amorphous Ga-Zn oxide (Ga:Zn = 1:5), O atom (bonded to 4 Zn; 3.42 Å from the defect) at interstitial H (charge +1; as a hydroxyl; nearest metals Zn at 2.3 Å, Zn at 2.4 Å, Zn at 2.4 Å, Ga at 2.6 Å and Zn at 3.1 Å); DFT (r2SCAN) (remark: not checked against measurements; a learned potential made the glass; includes a lasting rearrangement of the glass; without the cell's charged background, about 0.2 eV higher per unit of positive charge; with the core hole its sign may differ); O 1s binding energy shift without final-state effects, relative to the O average in the defect-free film 0.47 eV; change in the atom's initial-state O 1s binding energy on introducing the defect 0.32 eV
C on Ga's site with added H near the interface of Al2O3 on GaN(0001), 3.3 Å into the GaN from interface 1, the Ga face, (0001), of GaN against Al2O3; hybrid DFT (HSE06) (remark: one site in one model; a metastable level; the passivant doesn't stay bonded at the defect; this method missed its lab check); +2/+1 trap level above the GaN valence band edge 2.21 eV; +1/0 trap level above the GaN valence band edge 2.20 eV
wurtzite gallium mononitride, defect pair of a missing gallium atom and silicon on the gallium site (VGa–SiGa), charge 0, C1 symmetry, local vibrational mode: the 6th highest of 7, in a phonon gap; DFT (r2SCAN) (remark: its lab check passed, but had no case like this; the ground state's spin is unsure); ²⁸Si→³⁰Si isotope shift of the harmonic frequency for the defect's Si atom -6.3 1/cm
S diffusion along the Σ5 (001) twist grain boundary in fcc Cu; DFT (PBEsol) (remark: the same calculation in r2SCAN missed its lab check); energy difference between substitutional S and the most stable state of S there 0.00 eV; ΔE(S_Cu–V_Cu) vs. the lowest-energy S configuration there 0.32 eV; relative stability of the S interstitial/interstitialcy (energy above the lowest-energy S state there) 0.22 eV
bare Cu$_{2}$O(111) surface, Ru atom (bonded to 10 C) of intact adsorbed Ru(EtCp)2, adsorption density 0.81 nm⁻²; r2SCAN on r2SCAN+rVV10 geometries (remark: another termination may be more stable; the surface is metastable, as it has a lower form; less sure, as electrons probably drifted into a level that the hole pulls down); Bader charge on Ru in the core-hole state, including the charge of the hole 0.36 e; Bader electron gain ΔN of the adsorbate in response to core ionization (overestimates the transferred charge) 0.24
amorphous mixed oxide of indium, gallium and zinc in the atomic proportions 4:1:1, In atom (bonded to 6 O; 3.24 Å from the defect) at interstitial H (charge +1; as a hydroxyl; nearest metals Ga at 2.7 Å, In at 2.7 Å, In at 2.8 Å, In at 2.9 Å and In at 3.0 Å); DFT (r2SCAN) (remark: not checked against measurements; a learned potential made the glass; includes a lasting rearrangement of the glass; without the cell's charged background, about 0.2 eV higher per unit of positive charge; with the core hole its sign may differ); In 1s binding energy shift without final-state effects, relative to the In average in the defect-free film 0.50 eV; change in the atom's initial-state In 1s binding energy on introducing the defect -0.17 eV
H$_{2}$O(ads) on Cl-precovered Rh(211) with an Cl areal density of 5.6 × 10^14 cm⁻², lateral cell area: 1.07 nm²; rev-vdW-DF2 (remark: this method missed its lab check on clean surfaces); adsorption energy E$_{ads}$ (negative = bound) -0.72 eV; change in E$_{ads}$ with respect to the pristine surface (positive = less strongly bound) -0.07 eV
Ga$_{2}$O$_{3}$ in the amorphous phase, Ga atom (neighbours O at 1.79, 1.83, 1.86 and 2.02 Å; nearest metal Ga at 2.82 Å; 2.17 Å from the defect) at an O vacancy (charge +1; the missing O was bonded to 3 Ga; nearest metals Ga at 1.9 Å, Ga at 2.2 Å, Ga at 3.1 Å, Ga at 3.1 Å and Ga at 3.2 Å); LAK on r2SCAN geometries (remark: not checked against measurements; a learned potential made the glass; the isotropic part lacks core polarization; this form is never the stable one in HSE06); a$_{iso}$ for ⁶⁹Ga 78.9 MHz; smallest-magnitude principal value of the ⁶⁹Ga hyperfine tensor 72.9 MHz; principal ⁶⁹Ga hyperfine coupling constant of intermediate magnitude 73.3 MHz; largest-magnitude ⁶⁹Ga A-tensor principal component 90.5 MHz
zinc blende SiGe [F-43m, #216], defect pair of a missing silicon atom and tin on the germanium site (VSi–SnGe), an ordered alloy, charge -1, spin 1/2, about Cs symmetry, nucleus: Ge with 3 Si at 2.40 to 2.46 Å and 1 Sn at 2.94 Å, 3.75 Å from the atom with the most spin; hybrid DFT (HSE06) (remark: sensitive to the k-mesh; rough, as it's sensitive to the k-mesh; the isotropic part lacks core polarization); ⁷³Ge hyperfine principal value A$_{1}$ (ordered by increasing magnitude) 34.1 MHz; intermediate-magnitude principal value of the ⁷³Ge hyperfine tensor 34.7 MHz; largest-magnitude principal value of the ⁷³Ge hyperfine tensor 39.6 MHz
(0001)-oriented β-Si$_{3}$N$_{4}$ covered by OH and NH species at respective areal densities of 6.0 and 6.0 per nm², etch step (*N)2(*NH)SiF + HF(g) → (*N)(*NH)SiF2 + *NH (HF breaking the Si-N back bond (to *N)), 1.50 nm² slab model; HSE06-D3(BJ)//r2SCAN+rVV10 (remark: r2SCAN+rVV10 missed its lab check on barriers; a higher saddle may lie on the way; the saddle may be that of another motion; the surface is metastable, as it has a lower form); reaction barrier measured from the adsorbed initial state 1.41 eV
layered hexagonal (held flat) GaN with Mg on 4.17% of the cation sites and Ge on 4.17% of the cation sites, stress-free, one quasi-random Ga44Mg2Ge2N48 cell; r2SCAN+rVV10; ECN(Ga) 3.5; average length of bonds to Ga 1.940 Å; ECN(Mg) 4.1; average length of bonds to Mg 2.061 Å; ECN(Ge) 4.1; average length of bonds to Ge 1.914 Å
ZrN [Fm-3m], in shear on (110) along [001], other stresses relaxed; DFT (r2SCAN); τ$_{true}$(γ = 21%) 29.7 GPa; τ$_{true}$(γ = 24.5%) 35.1 GPa; τ$_{true}$(γ = 28%) 40.0 GPa; τ$_{true}$(γ = 31.5%) 44.5 GPa
the aqueous cleavage of the Hf-O bond of Hf(OH)3-OZr(OH)3 (a cluster model of doped or mixed HfO2) by OH⁻, 3 further explicit waters, etchant at 1 mol/L, hydrolysis; ωB97M-V/C-PCM//B3LYP-D4 (remark: this method missed its lab check; the metal has fewer neighbors than in many solids, so may react far more easily than its film; the metal may hold too few waters; ωB97M-V's barriers on metals are below measured ones; forms with a further bridge, which can be much lower, were left out); activation free energy at 25 °C (largest rise from the reactants or any earlier minimum) 72.5 kJ/mol; per-bond log10 TST rate (rate in s⁻¹) for 1 M etchant at T = 25 °C 0.1
amorphous indium gallium oxide with an atomic In:Ga ratio of 1:2, O atom (neighbours Ga at 2.03 Å (which has 5 O), In at 2.08 Å (5 O), In at 2.11 Å (6 O), Ga at 2.12 Å (6 O)), defect-free quenched configuration #2, spectral broadening 1 eV, measured ZnO peak used as the energy calibration standard; r2SCAN with half a core hole (remark: not checked against measurements; a learned potential made the glass); absolute height of the 1st of 2 peaks in the oxygen K-edge absorption spectrum 0.96 Mb; O K-edge XANES peak height (absolute cross section, 2nd of 2 peaks) 1.16 Mb
corundum (aluminum(III) oxide), defect pair of zirconium on the aluminum site and lanthanum on the aluminum site (ZrAl–LaAl), charge -1, spin 1, about C1 symmetry, nucleus: O with 2 Al at 1.72 to 1.80 Å, 1 Zr at 2.13 Å and 1 La at 2.16 Å, 2.13 Å from the atom with the most spin; PBEsol on HSE06 geometries; isotropic ¹⁷O HFCC 2.71 MHz; axial component of the ¹⁷O hyperfine tensor, (A∥ − A$_{iso}$)/2 1.03 MHz; ¹⁷O nuclear quadrupole coupling e²Qq/h 3.08 MHz; net unpaired spin inside the atomic Voronoi polyhedron 0.079 electrons
amorphous indium zinc oxide with an atomic In:Zn ratio of 1:3, O atom (bonded to 4 Zn; 3.23 Å from the defect) at interstitial H (charge +1; as a hydroxyl; nearest metals Zn at 2.4 Å, Zn at 2.4 Å, Zn at 2.5 Å, Zn at 2.5 Å and In at 3.0 Å); LAK on r2SCAN geometries (remark: such values missed their lab check; a learned potential made the glass; includes a lasting rearrangement of the glass); ¹⁷O quadrupole coupling constant (C_Q) -1.29 MHz
hexafluoroacetylacetone (enol) adsorbed on bare wurtzite ZnO(10-10), coverage 0.75 per nm², reacted: split into C5HO2F6 (on Zn) and H (on O), 1 O-H bond opened; RPBE-D3//r2SCAN+rVV10 (remark: not checked against measurements; other products may be lower); ΔE$_{ads}$, reactive, from the gas phase (exothermic < 0) -2.23 eV
ZrC [Fm-3m], Ge on Zr's site; DFT (r2SCAN) (remark: not checked against measurements); solution energy of Ge relative to bulk Ge and bulk Zr 6.86 eV
amorphous indium zinc oxide with an atomic In:Zn ratio of 2:1, Zn atom (neighbours O at 1.95, 1.97, 2.01 and 2.14 Å; nearest metal In at 3.12 Å), defect-free quenched configuration #7; HSE06 ΔSCF on r2SCAN geometries (remark: not checked against measurements; a learned potential made the glass); Zn 2p BE shift vs. mean Zn BE of the defect-free film 0.12 eV
Cl-covered α-cristobalite SiO$_{2}$(101) (Cl coverage = 4.9 nm⁻²), C atom (in CH3; bonded to 3 H, and to Si of the surface) of reacted AlMe3 (split into C2H6AlCl (with Cl from the slab, with no bond to the surface) and CH3 (on Si)), adsorption density 0.61 nm⁻²; r2SCAN on r2SCAN+rVV10 geometries (remark: other products may be lower); Bader charge on C in the ground state -0.88 e; Bader charge on C in the core-hole state, including the charge of the hole -1.46 e; Bader electron gain ΔN of the adsorbate in response to core ionization (overestimates the transferred charge) 0.21
InGaZnO$_{4}$ (indium gallium zinc oxide) [P2/m, #10], defect pair of a missing oxygen atom and zinc on the gallium site (VO–ZnGa), Ga and Zn ordered in rows, charge 0, spin 1/2, on the O site with 2 Ga and 2 Zn at a mean 1.99 Å, about Cs symmetry, nucleus: In with 6 O at 2.16 to 2.21 Å, 4.86 Å from the atom with the most spin, mean of 2 alike; hybrid DFT (HSE06) (remark: this charge is never the stable one; the isotropic part lacks core polarization); principal ¹¹⁵In hyperfine coupling constant of smallest magnitude 53.9 MHz; ¹¹⁵In A-tensor principal component (middle in magnitude) 54.2 MHz; A(¹¹⁵In) principal value (largest in magnitude) 56.6 MHz
wurtzite-structure GaN containing 16.7 at.% lithium and 16.7 at.% tantalum relative to total cations, zero pressure, one Ga$_{32}$Li$_{8}$Ta$_{8}$N$_{48}$ SQS; r2SCAN+rVV10; ECN(Ga) 3.8; average length of bonds to Ga 1.938 Å; ECN(Li) 3.7; average length of bonds to Li 2.031 Å; ECN(Ta) 3.9; average length of bonds to Ta 1.949 Å
c-elemental silicon, defect pair of the oxygen interstitial and substitutional selenium ($\mathrm{O_{i}}$–$\mathrm{Se_{Si}}$), charge +1, spin 1/2, about Cs symmetry, nucleus: Si with 1 O at 1.60 Å, 2 Si at 2.32 Å and 1 Se at 2.44 Å, 4.09 Å from the atom with the most spin; PBEsol on HSE06 geometries (remark: probably depends on the cell's size); net unpaired spin inside the atomic Voronoi polyhedron 0.057 electrons
aqueous cleavage of the Si-H bond of Si-H on the dimer of a nine-atom cage cut from Si(100) and capped with H (a cluster model of silicon) by NH2O⁻, associative attack at 1 molar etchant, with 3 more water molecules included explicitly; LC-ωPBE-D3(BJ)/SMD//B3LYP-D4 (remark: this method missed its lab check); activation free energy at 25 °C (largest rise from the reactants or any earlier minimum) 83.4 kJ/mol; per-bond log10 TST rate (rate in s⁻¹) for 1 M etchant at T = 25 °C -1.8
clean (-111)-oriented monoclinic HfO$_{2}$ surface, surface Hf atom (bonded to 5 O, and to I of the adsorbate; 0.8 Å below the adsorbate-free surface's top heavy atom) beside reacted TiI4 (split into I3Ti (on Hf and O) and I (on Hf)), adsorption density 0.76 nm⁻²; HSE06 ΔSCF on r2SCAN+rVV10 geometries (remark: its lab check passed, but had no case like this; other products may be lower; less sure for a transition metal in a compound); Hf 4f7/2 binding energy shift relative to the substrate peak -0.14 eV
NbSi$_{2}$ (niobium disilicide) [P6$_{2}$22, #180], bismuth diffusion by exchange with a vacancy, replacing silicon, with a silicon-site vacancy as its partner; RPBE on r2SCAN geometries (remark: not checked against measurements; activation energies built on it missed their lab check); migration energy along [001] 1.27 eV; upper-bound activation energy for migration in three dimensions 1.41 eV; highest saddle-point energy for solute jumps, relative to the most stable solute–vacancy pair 0.46 eV
reaction Co(EtCp)2(g) + 14 NH3(g) → Co(s) + 14 HCN(g) + 23 H2(g); r2SCAN+rVV10//rev-vdW-DF2 (remark: this method missed its lab check, putting depositions too far uphill); ΔE$_{rxn}$ (electronic) 33.89 eV; reaction free energy ΔG(T = 200 °C, p$_{i}$ = 1 bar for each gas) 14.52 eV; reaction free energy ΔG(T = 300 °C, p$_{i}$ = 1 bar for each gas) 11.60 eV; reaction free energy ΔG(T = 400 °C, p$_{i}$ = 1 bar for each gas) 8.61 eV
bare monoclinic ZrO2(-111), band of the symmetric Hf-O stretch of O bonded to Hf and two Zr (mixed with the skeletal bend at Zr bonded to seven O; one mode per cell) at the reacting site after the step HfCl3* → HfCl2* + Cl* (earlier: HfCl4 dissociates at its bond to Cl), 1.3 nm² cell; DFT (PBEsol) (remark: the product may have lower forms); mean internuclear distance r of the bonds taking part in the stretch 2.001 Å
2H-MoTe2 (P63/mmc) with V on 12.5% of the Mo sites (1.6×10²¹ cm⁻³), bulk layered crystal, periodic array of neutral dopants, at the undoped r2SCAN+rVV10 lattice, no spin-orbit coupling; HSE06 on r2SCAN+rVV10 geometries (remark: not checked against measurements; one dopant per cell can't show mixed charge states); number of free carriers per dopant atom in the host bands 0.00
amorphous In-Ga-Zn oxide (In:Ga:Zn = 2:3:1), O atom (bonded to 2 In and 1 Ga at 1.86 to 2.17 Å), defect-free, quenched sample 7; r2SCAN with semicore states (remark: such values missed their lab check; a learned potential made the glass); ¹⁷O quadrupole coupling constant (C_Q) 4.53 MHz
amorphous gallium zinc oxide with an atomic Ga:Zn ratio of 5:1, Ga atom (bonded to 4 O; 2.39 Å from the defect) at interstitial H (charge -1; as a hydroxyl; nearest metals Ga at 2.4 Å, Zn at 2.5 Å, Zn at 2.5 Å, Ga at 2.6 Å and Ga at 2.7 Å); DFT (r2SCAN) (remark: such values missed their lab check; a learned potential made the glass; metals trap two of the electrons; includes a lasting rearrangement of the glass); nuclear quadrupole coupling constant C_Q of ⁷¹Ga 13.0 MHz; EFG tensor asymmetry 0.74
ZrCl$_{4}$ adsorbed on bare tetragonal SrTiO$_{3}$(001) with SrO termination, intact molecule, surface coverage 0.83 nm^-2; RPBE-D3//r2SCAN+rVV10 (remark: not checked against measurements; the real surface's reconstruction is left out; a bond of the surface opens); adsorption energy (negative if bound) -4.30 eV